Crystal	Symmetry	System	Functional	Result
tetragonal Mo13 Nb2 Ta1	P4/mmm, no. 123	-	PBEsol	compression modulus 265 GPa
monoclinic C2 Fe1 Y2(001) surface	C2/m, no. 12	11.3 Å film	r²SCAN	nearest-neighbor distance averaged over all atoms 2.043 Å; separation of the film's two opposite outermost atomic planes 9.894 Å; smallest interatomic separation 1.771 Å